Computed values

gas-phase reaction TiCl3(NCO) → TiCl3 + NCO by a collision-limit estimate on PBE0-D3(BJ) (remark: not checked against measurements) -> log10(k∞,max/s⁻¹) at 200 °C -23.6, log10(k∞,max/s⁻¹) at 300 °C -16.3, log10(k∞,max/s⁻¹) at 400 °C -11.1
the gas-phase reaction ReEt(CO)5 → Re(CO)5 + Et by a collision-limit estimate on r2SCAN-D4//PBE0-D3(BJ) (remark: not checked against measurements) -> log10(k∞,max/s⁻¹) at 200 °C -1.4, log10(k∞,max/s⁻¹) at 300 °C 2.2, log10(k∞,max/s⁻¹) at 400 °C 4.8
gas-phase reaction AlH2Et → AlH2 + Et by a collision-limit estimate on ωB97M(2)//PBE0-D3(BJ) (remark: not checked against measurements) -> log10(k∞,max/s⁻¹) at 200 °C -17.3, log10(k∞,max/s⁻¹) at 300 °C -11.0, log10(k∞,max/s⁻¹) at 400 °C -6.6
gas-phase reaction BiMe2(NiPr2) → BiMe2 + NiPr2 by a collision-limit estimate on PBE0-D3(BJ) (remark: not checked against measurements) -> log10(k∞,max/s⁻¹) at 200 °C 1.7, log10(k∞,max/s⁻¹) at 300 °C 4.8, log10(k∞,max/s⁻¹) at 400 °C 7.0
the gas-phase reaction InH3(NHMe2) → InH3 + HNMe2 by a collision-limit estimate on r2SCAN-D4//PBE0-D3(BJ) (remark: not checked against measurements) -> log10(k∞,max/s⁻¹) at 200 °C 7.0, log10(k∞,max/s⁻¹) at 300 °C 8.7, log10(k∞,max/s⁻¹) at 400 °C 9.9
gas-phase reaction CoCl3 → CoCl2 + Cl by a collision-limit estimate on CCSD(T)//PBE0-D3(BJ) (remark: not checked against measurements; a large T1 diagnostic) -> log10(k∞,max/s⁻¹) at 200 °C -4.3, log10(k∞,max/s⁻¹) at 300 °C -0.8, log10(k∞,max/s⁻¹) at 400 °C 1.7
gas-phase reaction [InH2Et]2 → 2 InH2Et by a collision-limit estimate on ωB97M-V//PBE0-D3(BJ) (remark: not checked against measurements) -> log10(k∞,max/s⁻¹) at 200 °C 8.7, log10(k∞,max/s⁻¹) at 300 °C 10.7, log10(k∞,max/s⁻¹) at 400 °C 12.0
gas-phase reaction WCl2 → WCl + Cl by a collision-limit estimate on PBE0-D3(BJ) (remark: not checked against measurements; a ground state's spin is unsure) -> log10(k∞,max/s⁻¹) at 200 °C -32.3, log10(k∞,max/s⁻¹) at 300 °C -23.9, log10(k∞,max/s⁻¹) at 400 °C -18.0
gas-phase reaction YCp2(SiMe3) → YCp2 + SiMe3 by a collision-limit estimate on r2SCAN-D4//PBE0-D3(BJ) (remark: not checked against measurements) -> log10(k∞,max/s⁻¹) at 200 °C -6.1, log10(k∞,max/s⁻¹) at 300 °C -1.7, log10(k∞,max/s⁻¹) at 400 °C 1.4
gas-phase reaction Cu(hfac)2(SMe2) → Cu(hfac)2 + Me2S, hfac: hexafluoroacetylacetonato by a collision-limit estimate on ωB97M-V//PBE0-D3(BJ) (remark: not checked against measurements) -> log10(k∞,max/s⁻¹) at 200 °C 11.6, log10(k∞,max/s⁻¹) at 300 °C 12.7
the gas-phase reaction [InI]2 → 2 InI by a collision-limit estimate on ωB97M-V//PBE0-D3(BJ) (remark: not checked against measurements) -> log10(k∞,max/s⁻¹) at 200 °C 7.6, log10(k∞,max/s⁻¹) at 300 °C 9.2, log10(k∞,max/s⁻¹) at 400 °C 10.3
gas-phase reaction W(CO)5(OH2) → W(CO)4(OH2) + CO by a collision-limit estimate on ωB97M-V//PBE0-D3(BJ) (remark: not checked against measurements) -> log10(k∞,max/s⁻¹) at 200 °C 0.9, log10(k∞,max/s⁻¹) at 300 °C 3.8, log10(k∞,max/s⁻¹) at 400 °C 5.9
gas-phase reaction HfF4(py) → HfF4 + pyridine, py: pyridine by a collision-limit estimate on ωB97M-V//PBE0-D3(BJ) (remark: not checked against measurements) -> log10(k∞,max/s⁻¹) at 200 °C 5.5, log10(k∞,max/s⁻¹) at 300 °C 7.6, log10(k∞,max/s⁻¹) at 400 °C 9.1
gas-phase reaction AlHI2 → AlI2 + H by a collision-limit estimate on ωB97M-V//PBE0-D3(BJ) (remark: not checked against measurements) -> log10(k∞,max/s⁻¹) at 200 °C -20.7, log10(k∞,max/s⁻¹) at 300 °C -14.2, log10(k∞,max/s⁻¹) at 400 °C -9.6
the gas-phase reaction SiCl2(NMe2)2 → SiCl(NMe2)2 + Cl by a collision-limit estimate on r2SCAN-D4//PBE0-D3(BJ) (remark: not checked against measurements) -> log10(k∞,max/s⁻¹) at 200 °C -33.6, log10(k∞,max/s⁻¹) at 300 °C -24.6, log10(k∞,max/s⁻¹) at 400 °C -18.4
gas-phase reaction GaHF2 → GaHF + F by a collision-limit estimate on ωB97M-V//PBE0-D3(BJ) (remark: not checked against measurements) -> log10(k∞,max/s⁻¹) at 200 °C -40.9, log10(k∞,max/s⁻¹) at 300 °C -30.8, log10(k∞,max/s⁻¹) at 400 °C -23.7
gas-phase reaction TiF → Ti + F by a collision-limit estimate on ωB97M-V//PBE0-D3(BJ) (remark: not checked against measurements; a ground state's spin is unsure) -> log10(k∞,max/s⁻¹) at 200 °C -46.4, log10(k∞,max/s⁻¹) at 300 °C -35.7, log10(k∞,max/s⁻¹) at 400 °C -28.1
the gas-phase reaction HfF4(SMe2) → HfF4 + Me2S by a collision-limit estimate on CCSD(T)//PBE0-D3(BJ) (remark: not checked against measurements) -> log10(k∞,max/s⁻¹) at 200 °C 9.4, log10(k∞,max/s⁻¹) at 300 °C 10.8, log10(k∞,max/s⁻¹) at 400 °C 11.8
gas-phase reaction SnMe3(vinyl) → SnMe3 + vinyl by a collision-limit estimate on r2SCAN-D4//PBE0-D3(BJ) (remark: not checked against measurements) -> log10(k∞,max/s⁻¹) at 200 °C -13.6, log10(k∞,max/s⁻¹) at 300 °C -7.9, log10(k∞,max/s⁻¹) at 400 °C -3.9
gas-phase reaction Pb(OiPr)2 → Pb(OiPr) + OiPr by a collision-limit estimate on PBE0-D3(BJ) (remark: not checked against measurements) -> log10(k∞,max/s⁻¹) at 200 °C -9.8, log10(k∞,max/s⁻¹) at 300 °C -4.6, log10(k∞,max/s⁻¹) at 400 °C -1.0
gas-phase reaction MoI4 → MoI3 + I by a collision-limit estimate on ωB97M-V//PBE0-D3(BJ) (remark: not checked against measurements; unsure, as CCSD(T) disagrees) -> log10(k∞,max/s⁻¹) at 200 °C -3.7, log10(k∞,max/s⁻¹) at 300 °C 0.0, log10(k∞,max/s⁻¹) at 400 °C 2.6
gas-phase reaction WOCl4 → WOCl3 + Cl by a collision-limit estimate on ωB97M(2)//PBE0-D3(BJ) (remark: not checked against measurements) -> log10(k∞,max/s⁻¹) at 200 °C -13.2, log10(k∞,max/s⁻¹) at 300 °C -7.8, log10(k∞,max/s⁻¹) at 400 °C -4.0
the gas-phase reaction AlMe2(acac) → AlMe(acac) + Me, acac: acetylacetonato by a collision-limit estimate on PBE0-D3(BJ) (remark: not checked against measurements) -> log10(k∞,max/s⁻¹) at 200 °C -20.5, log10(k∞,max/s⁻¹) at 300 °C -13.7, log10(k∞,max/s⁻¹) at 400 °C -9.0
the gas-phase reaction BHF2 → BHF + F by a collision-limit estimate on ωB97M(2)//PBE0-D3(BJ) (remark: not checked against measurements) -> log10(k∞,max/s⁻¹) at 200 °C -61.8, log10(k∞,max/s⁻¹) at 300 °C -47.9, log10(k∞,max/s⁻¹) at 400 °C -38.2